Simulation summary

formula, space group, theory, enthalpy of mixing ΔH_mix from the I4̄2d end members CdSnAs₂ and ZnSnAs₂ [meV/atom]
ZnCdSn2As4, I-4, PBEsol+D3(BJ)+U, 4.892